Li$_{3}$TcO$_{5}$ in P2$_{1}$/m, No. 11 by r²SCAN+rVV10 -> density 3.33 g/cm³, decomposition energy ΔE$_{d}$ (compound minus competing phases) 106 meV atom⁻¹, E$_{coh}$ 4.70 eV atom⁻¹